aqueous F⁻ attack on the Si-H bond of Si(SiH3)(OH)2-H, a cluster model of silicon, in the presence of NH4⁺, 3 additional explicit water molecules, 1 M preassociated etchant, associative pathway by ωB97M-V/C-PCM//B3LYP-D4 (remark: this method missed its lab check) → reactant-complex free energy at 25 °C, referenced to the free reactants 10.5 kJ/mol, free energy of the Si–F bond-forming transition state TS1 relative to the isolated reactants at 25 °C 35.3 kJ/mol, ΔG(INT) vs. separated reactants (adduct, 25 °C) 21.4 kJ/mol, free energy of the Si–H cleavage/H-transfer transition state TS2 at 25 °C relative to the reactants at infinite separation 60.4 kJ/mol, ΔGPC relative to isolated reactants (T = 25 °C) -71.1 kJ/mol
interstitial Ga in amorphous Ru37Ta37N26, initial guess: largest voids, structure relaxed, mean across sites by PBEsol on r²SCAN geometries (remark: the same calculation in r2SCAN missed its lab check; a learned potential made the glass; other atoms move most in some hops; single hops understate the barrier to diffusion) → minimum migration energy for one hop 1.32 eV, E_sol at the TS of the minimum-barrier hop (vs. bulk Ga) 1.84 eV
R3m InGaZnO4 with 11.1% of the Ga atoms replaced by Sb (1.4×10²¹ cm⁻³), gallium and zinc occupying different crystal layers, neutral dopant superlattice, r2SCAN cell parameters of the undoped host, site symmetry m (Cs), SOC excluded by HSE06 on r²SCAN geometries (remark: not checked against measurements; another form is close in energy, and other methods may prefer it) → theoretical center of gravity of the in-gap impurity band relative to the valence-band maximum 2.23 eV, theoretical lower edge of the in-gap impurity band relative to the VBM 1.78 eV, theoretical in-gap impurity band maximum above the valence band edge 2.33 eV, electron filling of the in-gap dopant band 100 %, Sb character of the in-gap impurity band 32 %, percentage of the dopant-induced band in the gap residing on the atoms next to antimony 48 %
interstitial H in amorphous In-Ga-Zn oxide (In:Ga:Zn = 5:1:3), 168-atom sample no. 1, Fermi level at the conduction band minimum, against ½H2 by HISS (remark: a learned potential made the glass; not checked against measurements) → most-stable-site formation energy (charge -1, only hydridic H counted at -1) 0.22 eV
diamond cubic silicon, Zn_{Si}–Na_{i}, charge 0, spin 1/2, about Cs symmetry, nucleus: Si with 3 Si at 2.33 to 2.40 Å, 1 Zn at 2.45 Å and 1 Na at 2.73 Å, 4.02 Å from the atom with the most spin, mean of 2 alike by DD-PBE0 on HSE06 geometries (remark: probably depends on the cell's size; rough, as it's sensitive to the k-mesh; the isotropic part lacks core polarization) → isotropic ²⁹Si hyperfine parameter A_iso -4.44 MHz, A_dip(²⁹Si) (A∥ = A_iso + 2A_dip) -3.74 MHz
(100) HfF4, ligand transfer F* + Ga(CH3)3 → CH3* + GaF(CH3)2, which hands CH3 to a top Hf atom (originally bonded to 6 F), surface unit cell of 1.52 nm² by r²SCAN+rVV10 → Bader charge of the reacting Hf atom at the transition state 2.81 e, Bader charge of the reacting F atom at the transition state -0.76 e, Bader charge of the reacting Ga atom at the transition state 1.44 e, Bader charge of the reacting C atom at the transition state -0.52 e
amorphous indium-gallium oxide (1:1 In:Ga), In atom (bonded to 6 O; 3.92 Å from the defect) at two interstitial H from a split H2 (charge 0; as one H on metal and a hydroxyl; the metals nearest to either H are In at 1.8 Å, Ga at 2.3 Å, In at 2.7 Å, In at 2.7 Å and In at 2.8 Å) by DFT-r2SCAN (remark: not checked against measurements; a learned potential made the glass; with the core hole its sign may differ) → In 1s BE shift (initial state only) vs. mean In BE of the defect-free film 0.21 eV, defect-induced initial-state shift in the In 1s binding energy of the same atom 0.00 eV
AlAs in F-43m, in shear on (110) along [1-10], other stresses relaxed by DFT-r2SCAN → length of the most stretched Al–As bond at 17.5% shear strain 2.468 Å, length of the most stretched Al–As bond at 21% shear strain 2.472 Å, length of the most stretched Al–As bond at 24.5% shear strain 2.476 Å, length of the most stretched Al–As bond at 28% shear strain 2.481 Å, length of the most stretched Al–As bond at 31.5% shear strain 2.487 Å, length of the most stretched Al–As bond at 35% shear strain 2.493 Å
β-Ga2O3 (C2/m) with As on 4.17% of the Ga sites (1.6×10²¹ cm⁻³), periodic array of neutral dopants, site beside 6 O, at the undoped r2SCAN lattice, site symmetry m, no spin-orbit coupling by TASK on r²SCAN geometries (remark: not checked against measurements; another form is close in energy, and other methods may prefer it) → theoretical mean energy of the As s level in the gap above the valence band edge 1.95 eV, theoretical bottom of the As s level in the gap, above the valence band edge 1.79 eV, theoretical As s in-gap band maximum above the valence-band maximum 2.04 eV, electron filling of the in-gap As s impurity band 100 %, share on As of the As s level in the gap 29 %
RuTi in Pm-3m, vacancy-mediated migration of scandium, Ti-site substitutional–vacancy pair, vacancy also on the Ti site by RPBE on r²SCAN geometries (remark: not checked against measurements) → solute–vacancy binding energy (positive = attractive) -0.08 eV
threefold-coordinated Si with back bonds to one Ge, one O and one Si near the interface of HfO2/SiO2 on Si-strained Si0.5Ge0.5(001), 0.4 Å into the Si0.5Ge0.5 from interface 4, the lower (001) face of Si0.5Ge0.5 against SiO2, total charge 0, reaction: among the atoms of Si• + HF, a step that breaks Hf-F and forms Si-F by RPBE (remark: one path at one site in one model; a more direct path may be much lower; not checked against measurements) → ΔETS vs. DB⁰ + HF(g) -0.06 eV
niobium impurity at the CSL Σ3 (112)[1-10] symmetric tilt boundary in face-centred cubic copper, one solute per 0.63 nm² of boundary area by DFT-r2SCAN (remark: only its sign was checked against measurements) → effect of solute on work of separation, per solute atom, Rice-Wang (positive = cohesion-enhancing, negative = embrittling), ground-state solute site on either fracture surface 0.24 eV, change in work of separation per area, solute in the most favourable surface site on either side of the fracture 0.06 J/m²
wurtzite gallium nitride, Be_{Ga}–O_{N}, lowest formation energy configuration for each q by DD-r²SCAN (remark: not checked against measurements) → V_rel (q = 0) -5.8 Å3, rate of change of formation energy with (001) in-plane biaxial tensile strain at charge 0 177 meV/%, ∂E_form/∂ε for [100] uniaxial loading with free lateral relaxation, tensile strain positive, charge 0 60 meV/%
alpha-quartz silica in P3_221, S_{O}–Zr_{Si}, defect charge -1, electron spin 1/2, point symmetry ~C1 by r²SCAN on HSE06 geometries → sum of O atomic spin populations 0.25 electrons, sum of S atomic spin populations 0.06 electrons, sum of Si atomic spin populations 0.07 electrons, sum of Zr atomic spin populations 0.62 electrons
amorphous 4:1:1 indium-gallium-zinc oxide, In atom (bonded to 6 O at 2.07 to 2.32 Å), quenched structure 7, no defects by HSE06 on r²SCAN geometries (remark: such values missed their lab check, which had only other elements; a learned potential made the glass) → ¹¹⁵In quadrupolar coupling constant C_Q 139 MHz
reaction Rh(MeCp)(chd)* → Rh(MeCp)* + chd* on Rh(111) precovered with 5.7 NH per nm², 1.57 nm² cell, chd: 1,3-cyclohexadiene by harmonic transition-state theory on RPBE//rev-vdW-DF2 (remark: DFT didn't follow the whole path; may be too fast, as any rise to the separated fragments isn't counted; the reactant is unbound in this method, so this means little) → log10(kf/s⁻¹) at 200 °C -3.0, log10(kf/s⁻¹) at 300 °C -0.1, log10(kf/s⁻¹) at 400 °C 1.9
product complex (PC) for the ligand exchange RhF6(g) + Zn(C2H5)2(g) → Rh(C2H5)F5(g) + Zn(C2H5)F(g), quartet state by ωB97X-D3(BJ) → fragment spin population of reactant 1 2.13
aqueous conversion of [Bi(C2H7O7P2)(H2O)7]²⁺ (dodecahedral, singlet, ligand bound by 1 phosphoryl O, protonated at alcohol O and phosphoryl O ×3) to [Bi(C2H7O7P2)(H2O)5]²⁺ (capped trigonal prismatic, singlet, ligand bound by 2 phosphoryl O, protonated at alcohol O and phosphoryl O ×3), balanced by liquid water; ligand, in any protonation state: 1-hydroxyethane-1,1-diphosphonate by PBE0-D3(BJ)/SMD//B3LYP-D4 with no outer waters (remark: not checked against measurements) → ΔG⦵ at 25 °C -2.5 kJ/mol
O interstitial in 3:2:1 (In:Ga:Zn) amorphous In-Ga-Zn oxide, where it rests as peroxide at charge 0, bond lengths O–In 2.28, 2.43, 2.49 Å on one oxygen end and O–In 2.14, 2.20, 2.43 Å on the other by DFT-r2SCAN (remark: a learned potential made the glass; not checked against measurements, and a related check on crystals missed; one site in one model) → (0/2-) defect level above the top of the valence band 0.28 eV
AlSb (F-43m) with Si on 3.12% of the Al sites (5.4×10²⁰ cm⁻³), periodic array of neutral dopants, at the undoped r2SCAN+rVV10 lattice, no spin-orbit coupling by HSE06 on r²SCAN geometries (remark: not checked against measurements) → theoretical host bandgap before doping 1.739 eV
interstitial H near the interface of SiO2 on relaxed Si0.25Ge0.75(001), 0.4 Å from interface 1 inside Si0.25Ge0.75, charge-dependent bonding: 2 Si at +1, 1 Si at -1 by DFT-HSE06 (remark: one site in one model; a metastable level; this method missed its lab check; includes rebonding) → ε_vert(0→+1) − E_VBM(Si0.25Ge0.75) -0.23 eV, E_relax after vertical transition (0 → +1) 0.96 eV, configuration-coordinate difference ΔQ between the +1 and 0 charge states 4.4 amu^½ Å
chlorinated rutile TiO2(110), with 2.6 terminal Cl and 2.6 bridging Cl per nm², C atom (bonded to 2 H, C and S) of intact adsorbed EtSH, surface coverage 0.87 nm⁻² by r²SCAN+rVV10 → d(C–H) 1.09 Å, r(C-C) 1.52 Å, d(C–S) 1.82 Å, vertical distance above the highest heavy atom of the adsorbate-free surface 0.5 Å
gaseous PbOF, name: fluorooxolead by binary-encounter-Bethe (BEB) theory on G0W0 levels//ωB97X-D3(BJ) (remark: this method missed its lab check; too low, as an outer core shell is left out) → maximum total electron-impact ionization cross section 6.62 Å²
amorphous 2:1:2 indium-gallium-zinc oxide, Zn atom (bonded to 5 O at 1.98 to 2.20 Å), quenched structure 5, no defects by DFT-r2SCAN (remark: such values missed their lab check; a learned potential made the glass) → ⁶⁷Zn quadrupole coupling C_Q (eQV_zz/h) 19.2 MHz, asymmetry parameter η of the electric field gradient tensor 0.66
interstitial Ni in amorphous MgSiO3, cell average, taking the minimum-energy configuration from each cell by DFT-r2SCAN (remark: not checked against measurements; a learned potential made the glass) → (2+/+) defect level above the top of the valence band 1.70 eV, (+/-) defect level above the top of the valence band 3.29 eV
gas-phase protolysis Cu(iPr-amd) + (CH3)2NNH2 → Cu(CH3N(CH3)NH) + HiPr-amd, HiPr-amd: N,N'-diisopropylacetamidine, iPr-amd: N,N'-diisopropylacetamidinate by PW6B95-D3(BJ)//ωB97X-D3(BJ) (remark: the same calculation in ωB97M-V missed its lab check on activation energies; the saddle lies below the separated products) → ΔH‡(298 K) relative to separated reactants on the singlet surface -78.0 kJ/mol
monoclinic ZrO2 in P21/c, Nb on Zr's site next to Sc on Zr's site, charge -1, spin 1/2, about C1 symmetry, nucleus: Zr with 7 O at 2.06 to 2.27 Å, 3.32 Å from the atom with the most spin by r²SCAN on HSE06 geometries (remark: not checked against measurements) → CQ(⁹¹Zr) -21.9 MHz
reaction Si3H8* + I* -> SiH3SiH2SiH2* + HI* on silicon-terminated TaSi2(10-12) precovered with 6.5 I/nm², 1.53 nm² surface supercell by RPBE//rev-vdW-DF2 (remark: the surface itself rearranges; an adsorbed state may be short-lived; the barrier may be too high, as the path starts above the reactants' lowest state; the layer rearranges into a higher form than its reference, and a lower one may exist; the search may have missed a lower arrangement of the layer; a lower path, on which other bonds change too, may exist) → Ea,rev (from separately adsorbed products) 1.92 eV
rock salt GaN with Ca on 4.17% of the cation sites and Sn on 4.17% of the cation sites, stress-free, one quasi-random Ga44Ca2Sn2N48 cell by r²SCAN+rVV10 → cell volume per cation 19.30 Å3
interstitial H near the interface of amorphous Al2O3 on SnO(001), 4.9 Å into the amorphous Al2O3 from interface 2, bonded to 1 O at charge +1, bonded to 2 Al at charge -1 by TASK (remark: one site in one model; its depth differs with its charge; the same calculation in HSE06 missed its lab check) → U_eff (q = 0) -3.00 eV
hydroxylated (0001) surface of wurtzite ZnO with 5.6 bridging OH groups per nm², surface Zn atom (bonded to 4 O; 1.3 Å below the adsorbate-free surface's top heavy atom; one of 2 alike) beside the adsorbed product of the step O-H* + Ti(OiPr)4 → O-Ti(OiPr)3* + iPrOH, surface coverage 0.92 nm⁻² by r²SCAN+rVV10 (remark: the slab has an unscreened polarization field; the product may have lower forms) → minimum Zn–O bond length 1.96 Å, largest bond length d(Zn–O) 2.10 Å
Mo(N(CH3)2)4* -> Mo(CH3NCH2)(N(CH3)2)3* + H* on Mo(110) with 9.1×10¹⁴ CO cm⁻² preadsorbed, 1.75 nm² surface supercell by optB88-vdW//rev-vdW-DF2 (remark: the same calculation in rev-vdW-DF2 missed its lab check on clean surfaces' barriers) → intrinsic activation energy of the surface step, from the adsorbed reactant 0.38 eV